DFT results

Formula & Symmetry & System & Functional & Result & experiment \\
\hline
FeB-type HfSi & - & +1% [100] uniaxial strain & DFT (PBEsol) & density of states within about 0.2 eV of the Fermi level 0.228 states/eV per atom & - \\
Heusler Rh2CuSn & Fm-3m & - & DFT (PBE) & lattice constant a 6.218 Å; density 10.72 g/cm³; mean distance to the nearest neighbour 2.692 Å & a = 6.146 Å (Heusler) \\